We ran rev-vdW-DF2 on the reaction MoBr4(g) + 2 H2O(g) → Mo(s) + O2(g) + 4 HBr(g) (remark: this method missed its lab check, putting depositions too far uphill) and found that its electronic reaction energy is 5.67 eV, its reaction free energy with each gas at 1 bar (200 °C) is 4.15 eV, its reaction free energy with each gas at 1 bar (300 °C) is 3.92 eV and its reaction free energy with each gas at 1 bar (400 °C) is 3.69 eV.
We ran RPBE//rev-vdW-DF2 on the reaction Ru(CH2CHCH2)2(cod)(g) + 28 H2O(g) → Ru(s) + 14 CO2(g) + 39 H2(g) (cod: 1,5-cyclooctadiene) (remark: this method missed its lab check, putting depositions too far uphill) and found that its electronic reaction energy is 11.14 eV, its reaction free energy with each gas at 1 bar (200 °C) is -8.53 eV, its reaction free energy with each gas at 1 bar (300 °C) is -11.18 eV and its reaction free energy with each gas at 1 bar (400 °C) is -13.94 eV.